Calculated properties

r²SCAN+U gives rhombohedral CoHfF6 in R-3m a volume per atom of 16.4 Å3/atom.